When monoclinic (P21/c) HfO2 with Al on 9.38% of the cation sites and P on 9.38% of the cation sites (stress-free, one quasi-random Hf26Al3P3O64 cell) is calculated with DFT (LDA) (remark: not checked against measurements), the shortest lattice parameter of the pseudocubic cell is 5.018 Å, the intermediate axis length of the pseudocubic unit cell is 5.108 Å and the pseudocubic long-axis length is 5.269 Å.